First-principles data

Within optB88-vdW, orthorhombic Pb2MgSSe2 (Imm2, no. 44) is found to have an average volume per atom of 26.3 Å³/atom.
Within r²SCAN, monoclinic Cu2HgSnS3Te (Cm, no. 8) is found to have an average volume per atom of 23.4 Å³/atom.